We ran PBE on CuCrWS₄ (P2/m) and found that its average distance from the Cu site to its 2 nearest neighbors is 2.153 Å.